First-principles data

Compound; System; Method; Remark; Mean energy of the second-lowest minority-spin Mo d level in the conduction band (above the valence band edge) [eV]; Bottom of the second-lowest minority-spin Mo d level in the conduction band (above the valence band edge) [eV]; Top of the second-lowest minority-spin Mo d level in the conduction band (above the valence band edge) [eV]; Filling of the second-lowest minority-spin Mo d level in the conduction band [%]; Share on Mo of the second-lowest minority-spin Mo d level in the conduction band [%]
ZnO (P63mc) with Mo on 6.25% of the Zn sites (2.6×10²¹ cm⁻³); periodic array of neutral dopants, at the undoped r2SCAN lattice, no spin-orbit coupling; DFT-r2SCAN; not checked against measurements; 4.32; 3.92; 5.31; 0.0; 66
Mo-doped SnO₂ (P42/mnm, 4.17% of Sn sites substituted, 1.1×10²¹ cm⁻³); periodic neutral impurities, r2SCAN lattice of the undoped host, spin-orbit coupling neglected; HSE06 on r²SCAN geometries; not checked against measurements; 5.72; 5.63; 5.76; 0.0; 66
Mo-doped SnO₂ (P42/mnm, 6.25% of Sn sites substituted, 1.7×10²¹ cm⁻³); periodic neutral impurities, r2SCAN lattice of the undoped host, spin-orbit coupling neglected; HSE06 on r²SCAN geometries; not checked against measurements; 5.66; 5.56; 5.84; 0.0; 61
ZnO:Mo (P6₃mc) with [Mo] = 8.8×10²⁰ cm⁻³ (2.08% of Zn sites); periodic neutral impurities, r2SCAN lattice of the undoped host, spin-orbit coupling neglected; DFT-r2SCAN; not checked against measurements; 3.22; 3.19; 3.49; 0.0; 71